Calculated properties

With PBEsol, we obtain for Ga4SnSb2Te (Fmm2) an a-axis lattice constant of 8.700 angstrom, a unit-cell parameter b of 26.03 angstrom, a lattice parameter c of 12.33 angstrom, a density ρ of 5.487 g/cm³, an average nearest-neighbor distance of 2.634 angstrom and an avg. distance from Te to its 4 NNs of 2.755 angstrom. Calculations on the point defect Zn(Al) (site 2 of 2) in orthorhombic Sc3Ga3Al2N8 (No. 35) (1/4 substitution) with r2SCAN yield an a-axis lattice constant of 6.514 angstrom, a unit-cell parameter b of 6.523 angstrom, a lattice parameter c of 9.281 angstrom, an average distance from the impurity site to the 4 nearest atoms of 2.042 angstrom and a volumetric strain based on volume per atom of 0.865 %. With r2SCAN, we obtain for the point defect Sb(Ge) in stannite-type CZGSe (1/4 substitution) an a-axis lattice constant of 5.622 angstrom, a lattice parameter c of 11.27 angstrom, an average distance from the impurity site to the 4 nearest atoms of 2.659 angstrom and a volumetric strain based on volume per atom of 2.252 %. With r2SCAN, we obtain for Te substituting for S (site 1 of 4) in K4PdP2S8 (P-1) (12.5% Te) an a-axis lattice constant of 6.407 angstrom, a unit-cell parameter b of 7.049 angstrom, a lattice parameter c of 9.239 angstrom, an average distance from the impurity site to the 2 nearest atoms of 2.547 angstrom and a volumetric strain based on volume per atom of 4.017 %. Calculations on the point defect Zn(Al) (site 6 of 10) in trigonal Ag3Al5 (No. 156) (10% Zn doping) with r2SCAN yield an a-axis lattice constant of 2.905 angstrom, a lattice parameter c of 35.79 angstrom, an average distance from the impurity site to the 12 nearest atoms of 2.834 angstrom and a volumetric strain based on volume per atom of -0.449 %. Calculations on the point defect Sb(Si) in monoclinic Ag3SiF7 (No. 8) (1/4 substitution) with PBEsol yield an a-axis lattice constant of 8.707 angstrom, a unit-cell parameter b of 7.166 angstrom, a lattice parameter c of 5.849 angstrom, an average distance from the impurity site to the 6 nearest atoms of 1.970 angstrom and a volumetric strain based on volume per atom of 2.738 %. With r2SCAN, we obtain for the point defect Se(N) (next to 1 C) in orthorhombic CoC4N6 (cobalt(II) dicyanamide) (No. 58) (1/24 substitution) an a-axis lattice constant of 6.831 angstrom, a unit-cell parameter b of 6.822 angstrom, a lattice parameter c of 7.142 angstrom, a mean distance between the dopant and the closest atom of 1.697 angstrom and a volumetric strain based on volume per atom of 3.174 %. With r2SCAN, we obtain for the point defect Na(Ca) in tetragonal SrCaSi4 (No. 119) (1/5 substitution) an a-axis lattice constant of 4.356 angstrom, a lattice parameter c of 13.67 angstrom, an average distance from the impurity site to the 12 nearest atoms of 3.241 angstrom and a volumetric strain based on volume per atom of 0.009 %. With r2SCAN, we obtain for the point defect Ir(Rh) (site 1 of 2) in tetragonal Rh2CoAl4 (No. 123) (1/8 substitution) an a-axis lattice constant of 4.153 angstrom, a lattice parameter c of 5.718 angstrom, an average distance from the impurity site to the 8 nearest atoms of 2.513 angstrom and a volumetric strain based on volume per atom of 0.195 %. Calculations on NiCuAl (Cmcm) with r2SCAN yield an a-axis lattice constant of 3.067 angstrom, a unit-cell parameter b of 11.84 angstrom, a lattice parameter c of 3.860 angstrom, a density ρ of 7.074 g/cm³, an average nearest-neighbor distance of 2.467 angstrom and a shortest interatomic distance of 2.466 angstrom. Calculations on W substituting for Sc in Y2Sc2In2O (I4/mmm) (25% W) with r2SCAN yield an a-axis lattice constant of 4.381 angstrom, a lattice parameter c of 15.88 angstrom, an average distance from the impurity site to the 2 nearest atoms of 2.198 angstrom and a volumetric strain based on volume per atom of -3.109 %. With r2SCAN, we obtain for the point defect Ca(Y) in cubic YMnNi4 (No. 216) (1/4 substitution) an a-axis lattice constant of 6.887 angstrom, an average distance from the impurity site to the 16 nearest atoms of 2.890 angstrom and a volumetric strain based on volume per atom of -0.038 %. With r2SCAN, we obtain for the point defect In(Li) in rhombohedral LN (No. 161) (1/8 substitution) an a-axis lattice constant of 5.202 angstrom, a lattice parameter c of 13.94 angstrom, an average distance from the impurity site to the 6 nearest atoms of 2.185 angstrom and a volumetric strain based on volume per atom of 2.930 %. Calculations on Cu substituting for Ni in IrNi2 (I4/mmm) (1 in 18) with r2SCAN yield an a-axis lattice constant of 2.630 angstrom, a lattice parameter c of 10.27 angstrom, an average distance from the impurity site to the 12 nearest atoms of 2.564 angstrom and a volumetric strain based on volume per atom of 0.349 %. Calculations on orthorhombic MnFe2PtNi2 (No. 47) with r2SCAN yield an a-axis lattice constant of 2.677 angstrom, a unit-cell parameter b of 3.507 angstrom and a lattice parameter c of 7.938 angstrom. With PBEsol, we obtain for a thin (110)-oriented layer of NbPdZn2 (film thickness ~8 Å, plane indexed on the ordered lattice) an a-axis lattice constant of 4.059 angstrom, a unit-cell parameter b of 7.110 angstrom, an average nearest-neighbor distance of 2.623 angstrom and a height difference Δz between the highest and lowest atoms of 6.190 angstrom.